Calculated properties

Formula  Space group  Method  Result
La<sub>4</sub>SnTe<sub>3</sub>  Cmmm, orthorhombic  r2SCAN meta-GGA  imaginary part of the interband dielectric function averaged over 800–2500 nm 4.0; spectrally averaged (700–1350 nm) volume-normalised absorption of a small nanosphere in water 12.0 μm² per μm³; spectrally averaged (400–700 nm) volume-normalised absorption of a small nanosphere in water 17.4 μm² per μm³
CuAl2-type Ta<sub>2</sub>Ni  -  r²SCAN, from the Fermi surface  ⟨ω<sub>p</sub>⟩ 3.92 eV